{"compound": "clean Au(111)", "system": "ordered monolayer of the phosphonic acid C7H9O3P (R-PO(OH)2 → RPO3H* + ½ H2, R = benzyl), molecules packed at 4.58 per nm², 2 to a cell", "method": "optB88-vdW on rev-vdW-DF2 geometries", "remark": "this kind of calculation missed its lab check; such changes were mostly too negative; noisy by about 0.05 eV; without the herringbone reconstruction", "Φ_coated − Φ_uncoated [eV]": -0.24}
{"compound": "interstitial boron at the coincidence boundary between the (110) face of tetragonal MoSi2 and the Ti-terminated TiN(111) surface", "system": "one solute atom per 0.71 nm², with TiN strained 0.9% and 0.6% to fit a 4:9 surface-cell match at 0.1° rotation", "method": "RPBE", "remark": "not checked against measurements; an idealized interface, with no sites tried inside the TiN", "segregation energy of the most favorable segregation site, with respect to an interstitial site in bulk MoSi2 (negative for binding) [eV]": -1.48}
{"compound": "non-crystalline SiO2 carrying 4.1 Si-CH3 terminations per nm² of surface", "system": "Cl atom (bonded to Ta; Cl-Ta 2.25 Å) of intact adsorbed TaCl5, 0.69 nm⁻² coverage", "method": "r2SCAN ΔSCF on r2SCAN+rVV10 geometries", "remark": "not checked against measurements; one small patch, and a learned potential made the glass", "Cl 2p3/2 core-level shift vs. the mean of the 5 Cl atoms bonded to Ta in gas-phase TaCl5 [eV]": -1.08, "initial-state contribution to the Cl 2p3/2 XPS shift relative to Cl bonded to Ta in the isolated TaCl5 molecule, averaged over 5 such atoms [eV]": -0.40, "final-state part of the Cl 2p3/2 XPS binding-energy shift relative to Cl bonded to Ta in isolated TaCl5, mean over 5 such atoms [eV]": -0.68}
{"compound": "adsorbate-free RuAl(110)", "system": "ordered monolayer of the sulfonic acid C12H26O3S (R-SO3H → RSO3* + ½ H2, R = dodecyl), molecules packed at 3.99 per nm², 1 to a cell", "method": "optB88-vdW on rev-vdW-DF2 geometries", "remark": "this kind of calculation missed its lab check; r2SCAN+rVV10's magnetism here may be an artefact; such changes were mostly too negative; noisy by about 0.05 eV", "Φ_coated − Φ_uncoated [eV]": -2.47}
{"compound": "gaseous Co(acac)(C2H4)", "system": "name: (acetylacetonato)(ethylene)cobalt", "method": "binary-encounter-Bethe (BEB) theory on Hartree-Fock orbitals with an ωB97M-V threshold", "remark": "not checked against measurements", "total electron impact ionisation cross-section at 50 eV [Å²]": 18.8, "total electron impact ionisation cross-section at 70 eV [Å²]": 20.8, "total electron impact ionisation cross-section at 100 eV [Å²]": 21.1, "total electron impact ionisation cross-section at 200 eV [Å²]": 17.9, "total electron impact ionisation cross-section at 500 eV [Å²]": 11.2, "total electron impact ionisation cross-section at 1000 eV [Å²]": 6.94}
{"compound": "interfacial N dangling bond backed by two Ga and one Al, with F added, in SiO2 on the polar faces of Al0.25Ga0.75N", "system": "distance from interface 2 1.1 Å, within Al0.25Ga0.75N, (000-1) N-face in contact with SiO2", "method": "HSE", "remark": "one site in one model; the site was built around H, so may be tight; a lower structure may be missing; the passivant doesn't stay bonded at the defect; the defect moves or rebonds away from this site; not checked against measurements", "binding energy Eb referenced to an isolated F atom, positive for a bound state, with the defect charge unchanged at -1 [eV]": 1.75, "energy released on binding a free F atom with the Fermi level at the bottom of the Al0.25Ga0.75N conduction band [eV]": 3.09}
{"compound": "Si-rich a-SiN:H with 13 at.% H (Si52N56H16 model)", "system": "reaction Si-H + H2 → Si-H + H2 of one molecule with one Si-H bond, at one 1.5 Å bond picked for a low transition state, with the attacked Si bonded to 1 H, 1 N and 2 Si, and the leaving H to 1 Si, in the product", "method": "r2SCAN+rVV10", "remark": "the glass is a bond-switching model; the search may have missed a lower form", "Si–H attack distance (target atom to the attacking atom of the molecule) [Å]": 1.50}
{"compound": "ruthenium silicide (RuSi)", "space_group": "Pm-3m, no. 221", "system": "hafnium diffusion via vacancies, Ru-site species + V_Ru pair, chemical-potential range cut off by elemental precipitation or spontaneous vacancies, stability against other compounds not imposed", "method": "optB86b-vdW on r2SCAN geometries", "remark": "the same calculation in r2SCAN missed its lab check; may not be converged with the cell's size; an upper bound; diffusion in real samples may be far faster", "Ea for diffusion, equilibrium cv, Ru-rich [eV]": 4.33, "Ea for diffusion, equilibrium cv, Si-rich [eV]": 3.73}
{"compound": "a single Cr adatom at a close-packed step of Al(100)", "method": "transition-state theory on r2SCAN+rVV10", "remark": "this method missed its lab check on barriers", "intralayer hop rate per path on the terrace, 25 °C [s⁻¹]": 58, "intralayer hop rate per path on the terrace, 100 °C [s⁻¹]": 8900, "intralayer hop rate per path on the terrace, 250 °C [s⁻¹]": 2.8e+06, "intralayer hop rate per path on the terrace, 400 °C [s⁻¹]": 6.6e+07}
{"compound": "palladium silicide (PdSi)", "space_group": "Pnma, no. 62", "system": "freestanding [100]-oriented nanowire, 0.64 nm in diameter,, longitudinal transport at 300 K, one 12-atom Pd6Si6 unit per period", "method": "PBEsol + non-self-consistent spin-orbit coupling on rescaled r2SCAN geometries", "remark": "not checked against measurements; very sensitive to the Fermi level", "G_ball [G₀]": 1.12, "ballistic conductance per unit area [×10¹⁵ S/m²]": 0.276, "ballistic conductance per unit area relative to bulk": 0.460, "bulk-normalized conductivity (CRTA, same τ as bulk)": 0.130}
{"compound": "monolayer AlInSSe2 in the α-In2Se3 structure (bottom to top: Se-Al-S-In-Se)", "system": "AbBaC polar variant, separately relaxed lattice constant, reference polar form with tetrahedral metal at the bottom", "method": "DFT-LDA", "remark": "not checked against measurements", "total energy referenced to the polar state [meV per 5-atom cell]": 3.35}
{"compound": "gaseous Sn(OH)3", "system": "name: trihydroxotin", "method": "binary-encounter-Bethe (BEB) theory on G0W0 levels//ωB97X-D3(BJ)", "remark": "not checked against measurements", "⟨σ_ion v⟩ for Maxwellian electrons at kT_e = 2 eV [m³/s]": 2e-16, "⟨σ_ion v⟩ for Maxwellian electrons at kT_e = 3 eV [m³/s]": 1.7e-15, "⟨σ_ion v⟩ for Maxwellian electrons at kT_e = 5 eV [m³/s]": 1.2e-14, "⟨σ_ion v⟩ for Maxwellian electrons at kT_e = 10 eV [m³/s]": 6.4e-14}
{"compound": "equilibrium in water between reactants [Sb(OH)6]⁻ + H3PO4 and products [Sb(H2PO4)(OH)5]⁻ + H2O", "system": "ligand, in any protonation state: phosphate", "method": "ωB97M-V/C-PCM//B3LYP-D4 with no outer waters", "remark": "not checked against measurements, and ωB97M-V/SMD's mean absolute error on binding constants is 9.3 log units", "log Keq at 25 °C": 8.8}
{"compound": "rutile TiO2 with 1 Ti replaced by Mg and 1 oxygen vacancy in a supercell of 8 formula units", "system": "most energetically favorable configuration examined, (101) film epitaxially constrained to the SnO2 lattice, symmetry P1, ideal rutile parent-cell axes", "method": "DFT-LDA", "remark": "not checked against measurements; for one orientation of the dopants; the film keeps a shear from its dopants' order", "unit-cell dimension a [Å]": 4.693, "b-axis length [Å]": 4.725, "unit-cell edge length c [Å]": 2.929}
{"compound": "H-passivated Si(100)-2×1 surface made up of H–Si–Si–H dimers", "system": "band of the bend of CH bonded to two C (mixed with the C-C stretch of CH bonded to two C; the highest in wavenumber of 9 such; one mode per cell) at the reacting site after the step Si-H* + SiPh(OMe)3 → Si-SiPh(OMe)2* + MeOH, A_cell = 1.2 nm²", "method": "rev-vdW-DF2", "remark": "the product may have lower forms", "harmonic frequency [cm^-1]": 1471}
{"compound": "non-crystalline GeO2", "system": "one H2O molecule, at the minimum-energy site of one simulation cell, centre 2.51 Å from the closest atom of the guest-free glass, closest contact H···O = 1.62 Å", "method": "PBE0-D3(BJ) on r2SCAN+rVV10 geometries", "remark": "not checked against measurements; a learned potential made the glass", "solution energy E_sol (gas-phase reference, negative = bound) [eV]": -0.87}